WV₂CrN₄ in No. 187, uniaxially strained by -3% along [0001] / SOGGA / cell volume per atom: 8.5 Å^3/atom
GaInHf₆N in No. 156 / r2SCAN / cell volume per atom: 18.9 Å^3/atom